Simulation summary

bare Cu(111), one impact of a neutral 5 eV O atom, incident along the normal, on a line that passes 0.71 Å from Cu at the top and 1.90 Å from Cu at the top, slab at 0 K, depths below the host's highest atom, negative above it | r2SCAN molecular dynamics (remark: one trajectory, not a mean) | depth coordinate of the projectile at time 40.4 fs -1.22 Å | depth coordinate of the projectile at time 47.9 fs -1.45 Å | depth coordinate of the projectile at time 89.8 fs -1.71 Å | depth coordinate of the projectile at time 133.6 fs -1.77 Å | depth coordinate of the projectile at time 184.5 fs -1.14 Å | depth coordinate of the projectile at time 271 fs -2.27 Å